First-principles data

H-covered diamond(111), neutral N atom on C's site, simulation box cross-sectional area: 0.88 nm2; RPBE//r2SCAN+rVV10 (remark: r2SCAN+rVV10 missed its lab check; a carrier lies partly on the slab's underside; a state is metallic, and so sensitive to the k-mesh; includes a rearrangement of the surface; may include the trapping of the dopant's carrier); segregation energy from the eighth atomic layer to the second atomic layer (negative if favourable) -0.36 eV; segregation energy from the eighth atomic layer to the third atomic layer (negative if favourable) -0.71 eV